V-Mn-Fe-Co compound VMnFeCo in F-43m by r²SCAN => V 3d partial density of states at the Fermi level per eV per V atom 0.29, Mn 3d partial density of states at the Fermi level per eV per Mn atom 0.20, Fe 3d partial density of states at the Fermi level per eV per Fe atom 0.12, Co 3d partial density of states at the Fermi level per eV per Co atom 0.15
Ti3NbGa2C2 (titanium niobium gallium carbide) in P3m1 by r²SCAN => Ti 3d partial density of states at the Fermi level per eV per Ti atom 0.57, Nb 4d partial density of states at the Fermi level per eV per Nb atom 0.67, Ga 4s partial density of states at the Fermi level per eV per Ga atom 0.017, Ga 4p partial density of states at the Fermi level per eV per Ga atom 0.12, C 2p partial density of states at the Fermi level per eV per C atom 0.027
Sc3NiAl3Sn2 in P-62m by r²SCAN => Sc 3d partial density of states at the Fermi level per eV per Sc atom 0.89, Ni 3d partial density of states at the Fermi level per eV per Ni atom 0.86, Al 3p partial density of states at the Fermi level per eV per Al atom 0.25, Sn 5s partial density of states at the Fermi level per eV per Sn atom 0.032, Sn 5p partial density of states at the Fermi level per eV per Sn atom 0.23
MnZr3Se6 (manganese zirconium selenide) in R-3 by r²SCAN => Mn 3d partial density of states at the Fermi level per eV per Mn atom 0.23, Zr 4d partial density of states at the Fermi level per eV per Zr atom 0.82, Se 4p partial density of states at the Fermi level per eV per Se atom 0.092
CaZrNi2 in P4/mmm by r²SCAN => Ca 3d partial density of states at the Fermi level per eV per Ca atom 0.39, Zr 4d partial density of states at the Fermi level per eV per Zr atom 0.79, Ni 3d partial density of states at the Fermi level per eV per Ni atom 0.40
ThAsTe in P4/nmm by r2SCAN+rVV10 => Th 6d partial density of states at the Fermi level per eV per Th atom 0.16, Th 5f partial density of states at the Fermi level per eV per Th atom 0.15, As 4s partial density of states at the Fermi level per eV per As atom 0.017, As 4p partial density of states at the Fermi level per eV per As atom 0.24, Te 5s partial density of states at the Fermi level per eV per Te atom 0.002, Te 5p partial density of states at the Fermi level per eV per Te atom 0.039
Ta2VTe6 in C2/m by r2SCAN+rVV10 => Ta 5d partial density of states at the Fermi level per eV per Ta atom 0.36, V 3d partial density of states at the Fermi level per eV per V atom 0.21, Te 5s partial density of states at the Fermi level per eV per Te atom 0.005, Te 5p partial density of states at the Fermi level per eV per Te atom 0.15
Mo-Pd-Pt compound MoPd2Pt3 in Cmmm by r²SCAN => Mo 4d partial density of states at the Fermi level per eV per Mo atom 1.44, Pd 4d partial density of states at the Fermi level per eV per Pd atom 0.55, Pt 5d partial density of states at the Fermi level per eV per Pt atom 0.55
Nb2Ga3 in Fdd2 by r²SCAN => Nb 4d partial density of states at the Fermi level per eV per Nb atom 0.91, Ga 4s partial density of states at the Fermi level per eV per Ga atom 0.014, Ga 4p partial density of states at the Fermi level per eV per Ga atom 0.12
Nb2VRu in P4/mmm by r²SCAN => Nb 4d partial density of states at the Fermi level per eV per Nb atom 0.34, V 3d partial density of states at the Fermi level per eV per V atom 0.90, Ru 4d partial density of states at the Fermi level per eV per Ru atom 0.39
PdAuZn6 in P4/mmm by r²SCAN => Pd 4d partial density of states at the Fermi level per eV per Pd atom 0.11, Au 5d partial density of states at the Fermi level per eV per Au atom 0.048, Zn 3d partial density of states at the Fermi level per eV per Zn atom 0.005
Er2Rh3Ge in R-3m by r²SCAN => Er 5d partial density of states at the Fermi level per eV per Er atom 0.43, Rh 4d partial density of states at the Fermi level per eV per Rh atom 0.44, Ge 4s partial density of states at the Fermi level per eV per Ge atom 0.028, Ge 4p partial density of states at the Fermi level per eV per Ge atom 0.42
Sc-Pd-Zn compound Sc2PdZn in Fm-3m by r²SCAN => Sc 3d partial density of states at the Fermi level per eV per Sc atom 0.67, Pd 4d partial density of states at the Fermi level per eV per Pd atom 0.17, Zn 3d partial density of states at the Fermi level per eV per Zn atom 0.011
Hf4InSnB2 (hafnium indium tin boride) in P-6m2 by r²SCAN => Hf 5d partial density of states at the Fermi level per eV per Hf atom 0.55, In 5s partial density of states at the Fermi level per eV per In atom 0.038, In 5p partial density of states at the Fermi level per eV per In atom 0.35, Sn 5s partial density of states at the Fermi level per eV per Sn atom 0.020, Sn 5p partial density of states at the Fermi level per eV per Sn atom 0.17, B 2p partial density of states at the Fermi level per eV per B atom 0.097
Pd-Pt-Bi compound PdPtBi in C2/m by r²SCAN => Pd 4d partial density of states at the Fermi level per eV per Pd atom 0.38, Pt 5d partial density of states at the Fermi level per eV per Pt atom 0.40, Bi 6s partial density of states at the Fermi level per eV per Bi atom 0.075, Bi 6p partial density of states at the Fermi level per eV per Bi atom 0.45
CsCuAmS3 in Cmcm by r2SCAN+rVV10 => Cu 3d partial density of states at the Fermi level per eV per Cu atom 0.31, Am 6d partial density of states at the Fermi level per eV per Am atom 0.077, Am 5f partial density of states at the Fermi level per eV per Am atom 1.14, S 3p partial density of states at the Fermi level per eV per S atom 0.28